SCAN+rVV10 predicts that a (1 1 0) slab of tetragonal zirconium telluride (Zr3Te) [P4/mmm, No. 123] (10.5 Å film) has an average DOS within approximately ±0.2 eV of the Fermi level of 1.034 states/eV per atom.